DFT (r2SCAN) gives the Va_C–Mg_Si pair in 4H-carborundum a (0/+) thermodynamic transition level above the valence band edge of 0.07 eV, a (−/0) thermodynamic transition level above the valence band edge of 1.83 eV and a (2−/−) thermodynamic transition level above the valence band edge of 2.51 eV.

hybrid DFT (HSE06) predicts that the N_O–F_O pair in anatase (titanium(IV) oxide) has a metastable (+/2+) thermodynamic transition level above the valence band edge of 1.71 eV, a metastable (+/2+) thermodynamic transition level below the conduction band edge of 1.94 eV, a metastable (0/+) thermodynamic transition level above the valence band edge of 1.71 eV and a metastable (0/+) thermodynamic transition level below the conduction band edge of 1.94 eV.